* intermetallic Nb$_2$W, (001) slab, about 10 Å thick: LDA (VWN) calculated bandgap energy 0.00 eV
* intermetallic TiAuCuIn [No. 216], (110) slab, 6.8 Å film: DFT (r2SCAN) calculated bandgap energy 0.00 eV
* scandium bismuth telluride Sc$_3$BiTe$_2$, (001) slab, about 12 Å thick (on the ordered crystal's own axes), with Se for the outermost Te: hybrid DFT (HSE06) calculated bandgap energy 0.00 eV
* intermetallic SrMgZn [No. 187], (11$\bar{2}$0) slab, 7.2 Å film: hybrid DFT (HSE06) calculated bandgap energy 0.00 eV
* Ta2Mo [C2/m], (100) surface, 16.0 Å film: HSEsol calculated bandgap energy 0.00 eV
* titanium aluminum carbide Ti$_6$Al$_2$C [No. 225], (111) slab, 9.4 Å film: DFT-PBEsol calculated bandgap energy 0.00 eV
* ordered WS$_{1.5}$Te$_{0.5}$ [No. 12]: HSE12s calculated bandgap energy 1.06 eV
* V4CuTe8 [F-43m], (001) surface, 5.4 Å film: hybrid DFT (HSE06) calculated bandgap energy 0.00 eV
* intermetallic V$_2$In [No. 139], (100) slab, 4.7 Å film: DFT (r2SCAN) calculated bandgap energy 0.00 eV
* intermetallic CoPd, (10$\bar{1}$0) slab, about 9 Å thick ({211} on the underlying cubic axes), with Ir for the outermost Pd: DFT (r2SCAN) calculated bandgap energy 0.00 eV
* intermetallic MgMo$_4$Ir$_5$ [No. 123], (110) slab, 3.9 Å film: hybrid DFT (HSE06) calculated bandgap energy 0.00 eV
* Ba$_4$As$_2$S [No. 227]: HLE17 calculated bandgap energy 1.84 eV
* baddeleyite-type TiO2 [P21/c]: hybrid DFT (HSE06) calculated bandgap energy 3.77 eV [observed: TiO2 (anatase, I41/amd): band gap 3.2 eV (bulk value)]
* HgPbBaO$_2$Br$_2$ [No. 8], (010) slab, 8.2 Å film: r²SCAN+rVV10 calculated bandgap energy 3.20 eV
* intermetallic Nb$_5$Cu [No. 10]: DFT (r2SCAN) calculated bandgap energy 0.00 eV
* titanium indium nitride Ti$_6$In$_2$N [No. 164]: DFT (r2SCAN) calculated bandgap energy 0.00 eV
* CaMgBi [I4/mmm], (100) surface, 6.8 Å film: hybrid DFT (HSE06) calculated bandgap energy 0.00 eV
* NaTl2CrCl6 [P-3m1], (10-10) surface, 17.9 Å film: PBEsol+DMFT calculated bandgap energy 1.70 eV
* YHBrI [R3m], sheet, 3 layers: rSCAN calculated bandgap energy 3.37 eV
* Ag2AlBSe4 [I-4], (100) surface, 5.8 Å film: HSE03 calculated bandgap energy 2.04 eV
* cesium rubidium silver arsenide CsRb$_2$Ag$_3$As$_2$ [No. 166]: DD-r²SCANH calculated bandgap energy 2.30 eV
* hafnium tantalum telluride HfTa$_2$Te$_6$ [No. 12], 2D form, 2 layers: HSE06+D3(BJ) calculated bandgap energy 0.00 eV
* AlSn4, (001) film, about 13 Å thick: SG4 calculated bandgap energy 0.00 eV
* ordered Sc$_{0.5}$Ga$_{0.5}$N [No. 12], (010) slab, 4.6 Å film: HSE12s (remark: doubtful: the cell's symmetry or starting geometry may have kept it from a lower structure) calculated bandgap energy 0.42 eV